1. monoclinic ZrO2 [P21/c], Ge on Zr's site, charge -1, spin 1/2, about C1 symmetry, nucleus: Zr with 7 O at 2.04 to 2.28 Å, 3.65 Å from the atom with the most spin: r²SCAN on HSE06 geometries (remark: this charge is never the stable one; the isotropic part lacks core polarization; in a test radical the isotropic part was over 25% off the all-electron value) b(⁹¹Zr) (axial hf coupling, A∥ = a + 2b) -1.39 MHz
2. amorphous InGaZnO4 of low density (5.53 g/cm³), O atom (bonded to 1 In, 1 Ga and 2 Zn; 2.58 Å from the defect) at an O vacancy holding one H (charge +1; as H on metal; the missing O was bonded to 3 In and 1 Zn; nearest metals In at 1.8 Å, In at 2.5 Å, In at 2.8 Å, In at 2.9 Å and Zn at 3.0 Å): r²SCAN (remark: such values missed their lab check; a learned potential made the glass) oxygen-17 quadrupolar coupling C_Q 4.04 MHz, electric-field-gradient (EFG) asymmetry η 0.55
3. 3-atom copper cluster on oxygen-covered Mo(110) (1/2 monolayer, three-fold hollows, 2×1), most stable structure located, not reacted with the substrate: r²SCAN+rVV10 (remark: this method missed its lab check; rests on an intact structure that is metastable against reacting with the surface) energy to remove one atom from the cluster as an isolated adatom 0.45 eV
4. a-Al₂O₃ on a-InGa₃Zn₂O₈, Zn atom (bonded to 4 O at 1.89 to 2.19 Å; 2.9 Å from the defect's centre; 0.4 Å into the amorphous InGa3Zn2O8 from the interface) at an O vacancy with added 2 H (charge +4; 1.1 Å into the amorphous Al2O3 from the interface) in a stack: HSE06 ΔSCF (remark: atoms' shifts narrowly missed their lab check; one small model of the interface; includes a wider rearrangement of the stack; atoms move off their sites; the passivant doesn't stay bonded at the defect) Zn 2p core-level shift with respect to the mean binding energy in the interior of a-InGa₃Zn₂O₈ without the defect 1.97 eV
5. glassy Si₂N₂O, reaction Si-O + H2 → Si-H + H-O of one molecule with one Si-O bond, at the bond with the most stable TS found: r²SCAN+rVV10 (remark: barely checked against measurements; a learned potential made the glass; probably about 0.2 eV too low, to judge by coupled cluster on molecules; the attacked bond doesn't fully break) activation barrier ΔE‡ referenced to the molecule's most stable precursor state at the bond 1.69 eV
6. pair of neutral Rb atoms in vacuum, spin-polarized (unrestricted), lowest state found: scalar-relativistic r²SCAN S² expectation value at an internuclear distance of 2.2 Å 0.00, S² expectation value at an internuclear distance of 2.4 Å 0.00, S² expectation value at an internuclear distance of 2.6 Å 0.00, S² expectation value at an internuclear distance of 2.8 Å 0.00, S² expectation value at an internuclear distance of 3 Å 0.00, S² expectation value at an internuclear distance of 3.25 Å 0.00
7. platinum silicide [Pnma], freestanding 0.84 nm thick membrane with (100) surface orientation, made, 12 atomic layers, Si termination top and bottom, bulk-truncated d12(Si–Pt) = 0.96 Å: r²SCAN g(EF), electronic density of states per atom at the Fermi level 0.244 states/(eV atom)
8. gas-phase dissociation GaMeF2⁻ → GaMeF⁻ + F: ωB97M-V//ωB97X-D3(BJ) (remark: not checked against measurements) 0 K dissociation energy 4.62 eV
9. B–Cl pair (neutral atoms, isolated), collision treated classically, repulsive wall only, lowest state found, as a function of relative translational energy: scalar-relativistic r²SCAN (remark: not checked against measurements) transport cross section at 100 eV 1.97 Å², transport cross section at 300 eV 0.958 Å², transport cross section at 1000 eV 0.378 Å², transport cross section at 3000 eV 0.137 Å²
10. oxygen-deficient Al-doped rutile TiO₂ (2 Ti-site Al and 1 O vacancy in 16 f.u.), lowest arrangement found, (101) film at 0% biaxial strain, space group Fmm2, the ideal rutile cell's axes, single domain at 0 K and fixed strain: LDA (remark: the same calculation in r2SCAN+rVV10 missed its lab check; functionals give different space groups; for one orientation of the dopants; the cell is polar, so this may be a frozen ferroelectric's response; r2SCAN+rVV10 missed a lab check of how strain shifts anatase's soft mode; undoped rutile TiO2 comes out much too soft) polarisation response to a 1 MV/cm field normal to the film, in the more polarisable sense 15.54 μC cm⁻², out-of-plane energy storage density at 1 MV/cm (softer polarity) 6.13 J/cm³
11. single Ge dopant replacing a host atom 2.2 Å under the Ta(110) surface: rev-vdW-DF2 vertical position of Ge above the clean surface's outermost atoms -2.46 Å, off-site displacement of Ge 0.21 Å, Ge–Ta nearest-neighbour distance 2.76 Å, Bader charge on Ge -0.87 e, maximum atomic displacement d_max in the host 0.13 Å
12. neutral complex [SbCl₂(OH)(H₂O)] in water, disphenoidal geometry, multiplicity 1: B3LYP-D4/C-PCM with no outer waters minimum antimony-to-chlorine bond distance 2.451 Å, maximum bond length r_max(Sb–Cl) 2.509 Å, Sb–O(hydroxide) bond distance 2.004 Å, antimony–water bond length 2.553 Å
13. hydroxyl-covered (0001) face of alpha-Al₂O₃ with 15.3 bridged OH groups/nm², band of the bend of OH bonded to two Al and Hf (the higher in wavenumber of 2 such; 2 modes per cell) at the reacting site before the step O-H* + O-HfCl3* → (O)2HfCl2* + HCl (earlier: HfCl4 binds at O-H and loses Cl as HCl), 1.4 nm² per periodic cell: rev-vdW-DF2 (remark: such values missed their lab check in r2SCAN+rVV10) intensity-weighted harmonic frequency ΣI_iω_i/ΣI_i 1098 cm⁻¹
14. the reaction Mo(NH2)Cp2* → MoCp2(NH)* + H* on Mo/N-terminated β-Mo2N(001): RPBE//rev-vdW-DF2 energy barrier for the surface reaction from the adsorbed initial state 1.17 eV
15. NF₃ over hydroxylated h-La₂O₃(0001) (hexagonal, 10.0 OH per nm²), molecularly adsorbed at 0.83 per nm²: r²SCAN+rVV10 (remark: not checked against measurements; one of several forms of this termination; the surface is metastable, as it has a lower form; at best metastable, as a reacted form is lower in r2SCAN+rVV10) adsorption energy E_ads (negative = exothermic) -0.34 eV
16. Si–C scission (cluster: Si(OH)₃-CH₃, model for: low-k OSG, etchant: aq. HF₂⁻), 3 additional explicit water molecules, 1 M etchant, associative mechanism: ωB97M-V/SMD//B3LYP-D4 (remark: this method missed its lab check; the change with temperature is unreliable; B3LYP-D4 and ωB97M-V disagree, so the saddle may be misplaced) Gibbs free energy of activation ΔG‡ at 80 °C for the greatest climb from the reactants or any previously reached minimum 158.4 kJ/mol, common logarithm of the transition-state theory (TST) rate per bond per second in 1 molar etchant at 80 °C -10.6
17. gaseous NH2, name: amino radical: PBE0-D3(BJ)//ωB97X-D3(BJ) (remark: not checked against measurements) ionisation energy (vertical) 12.02 eV, vertical electron affinity 0.53 eV, EA (adiabatic) 0.54 eV, negative-ion vertical detachment energy 0.53 eV
18. gallium nitride, Cr(Ga), charge +1, spin 1, about C3v symmetry, nucleus: Ga with 4 N at 1.93 to 2.00 Å, 3.18 Å from the atom with the most spin, mean of 3 alike: PBEsol on HSE06 geometries (remark: the isotropic part lacks core polarization) A_iso(⁶⁹Ga) 36.5 MHz, ⁶⁹Ga anisotropic hyperfine parameter b (A∥ = a + 2b) 2.10 MHz
19. the aqueous cleavage of the Si-N bond of Si(NH2)3-N(SiH3)2 (a cluster model of silicon nitride) by H3PO4, 3 further explicit waters, etchant at 1 mol/L, associative path: ωB97M-V/SMD//B3LYP-D4 (remark: this method missed its lab check) Gibbs free energy of association of the separated reactants into the reactant complex at 25 °C 2.3 kJ/mol, free energy of the Si–O bond-forming transition state TS1 relative to the isolated reactants at 25 °C 8.5 kJ/mol, relative Gibbs energy of intermediate 1 (adduct, 25 °C, separated reactants = 0) -20.5 kJ/mol, ΔG(TS2, 2 H transfers) vs. separated reactants at 25 °C -1.5 kJ/mol, G(INT2, adduct) − G(separated reactants) at 25 °C -63.8 kJ/mol, Gibbs free energy of TS3 (2 H transfers) relative to the separated reactants at 25 °C -19.9 kJ/mol
20. SiCl₂OH on Ru/Si-terminated RuSi(110) (CsCl prototype): rev-vdW-DF2 minimum bond length from adsorbed-species silicon to surface ruthenium 2.35 Å, minimum bond length from adsorbed-species chlorine to surface ruthenium 2.56 Å, d(O–H) in the adsorbate 0.97 Å, d(O–Si) in the adsorbate 1.65 Å, length of the longest Si-Cl bond within the adsorbed species 2.25 Å
21. polar o-ZrO₂ with 6.25% of the cations replaced by Ba and 3.12% of the O sites left vacant as compensation, unstressed, one Zr₃₀Ba₂O₆₂ SQS, +P to −P along the lowest unconstrained path located, 32 f.u. switched: HSE06 on r²SCAN+rVV10 geometries theoretical energy gap (at the transition state) 5.26 eV
22. the transition state of the gas-phase reaction Ru(chd)(CO)2 + Si(OH)(NH2)3 → RuH(OSi(NH2)3)(chd)(CO)2, singlet path; second reactant: a molecular model of a silanol on nitride; surface modeled: silicon nitride; chd: 1,3-cyclohexadiene: ωB97X-D3(BJ) magnitude of ν_imag 1135 cm⁻¹, net Hirshfeld charge on the first reactant moiety 0.26 e
23. pristine rhodium (111) substrate, Si atom (in C2H6NSi; bonded to N, and to 3 Rh of the surface) of reacted SiH3(NMe2) (split into C2H6NSi (on Rh) and 3 × H (on Rh)), adsorbed at an areal density of 1.01/nm²: r²SCAN ΔSCF on r²SCAN+rVV10 geometries (remark: its lab check passed, but had no case like this; other products may be lower) Si 2p3/2 core-electron binding energy (CEBE) from EF on a scale anchored to one measured line 99.34 eV
24. Pt2Mo-type VNi2 [Immm], axes a < b < c: PBEsol + Boltzmann transport with electron-phonon scattering (remark: the same calculation in r2SCAN missed its lab check on Hall coefficients for a constant mean free path; so anisotropic that a polycrystal's value can lie far from the mean) ordinary low-field Hall coefficient RH for B ∥ a at 295 K (negative for electrons) 1.31 ×10⁻¹⁰ m³/C, initial slope dρ_H/dB of the ordinary Hall resistivity for B ∥ b at 295 K (negative if electron-like) 0.422 ×10⁻¹⁰ m³/C, low-field ordinary Hall coeff. (295 K, B ∥ c, n-type negative) 1.59 ×10⁻¹⁰ m³/C, directionally averaged low-field Hall coefficient R0 at T = 295 K 1.11 ×10⁻¹⁰ m³/C, phonon-limited Hall mobility at 295 K from direction-averaged transport coefficients 8.1 cm²/(V s)